compound; space group; system; experiment; theory; computed band gap [eV]
LiNbO3; C2/m; -; LiNbO3 (R3c): optical gap = 3.9 eV (single crystal); PBE0@PBE; 6.1
monoclinic HNaO; -; -2% biaxial strain parallel to (001); -; HSE06 hybrid DFT; 4.9
trigonal ordered In0.5Al0.5P0.5As0.5; P3m1; -; -; GW (G0W0 from PBE); 1.9
cubic Al3N4Y; Pm-3m; cell parameters taken from YSc3N4; -; HSE06 hybrid DFT; 1.4